Calculated properties

Compound, Case, Method, Remark, Result
the reaction Ir(hfac)(CO)2* → Ir(CF3C(O)CC(CF3)O)(CO)2* + H* on Ir(211) precovered with 7.7 NH per nm², "1.82 nm² cell, hfac: hexafluoroacetylacetonate", rev-vdW-DF2, "this method missed its lab check on clean surfaces' barriers; an adsorbed state may be short-lived; it may split as it lands; the barrier may be far too high, as the path may not begin at the reactant's lowest pose", "E_TS − E_IS, with the adsorbed reactant as initial state 1.46 eV"
reaction Ru(hfac)2(CO)2* → Ru(CF3C(O)CC(CF3)O)(hfac)(CO)2* + H* on Ru(0001) precovered with 5.0 O per nm², "1.59 nm² cell, hfac: hexafluoroacetylacetonate", RPBE//rev-vdW-DF2, "the barrier may be too high, as the path starts above the reactants' lowest state; the reactant is unbound in this method, so this means little", "E_TS − E_IS, with the adsorbed reactant as initial state 2.39 eV"
CH3CHCH2(ads) → CH3CCH2(ads) + H(ads) on Al/Cu-terminated η2-CuAl(001) in the b < c < a axis setting, -, optB88-vdW//rev-vdW-DF2, the same calculation in rev-vdW-DF2 missed its lab check, "E_TS − E_IS, with the adsorbed reactant as initial state 1.21 eV; apparent activation energy relative to the gas-phase reactant -0.18 eV"
the reaction Ni(CH2CHCH2)(Cp)* → Ni(Cp)* + CH2CHCH2* on Si-terminated NiSi2(111) precovered with 5.2 I per nm², 1.15 nm² cell, r²SCAN+rVV10//rev-vdW-DF2, the same calculation in rev-vdW-DF2 missed its lab check on clean surfaces' barriers, "E_TS − E_IS, with the adsorbed reactant as initial state 0.45 eV"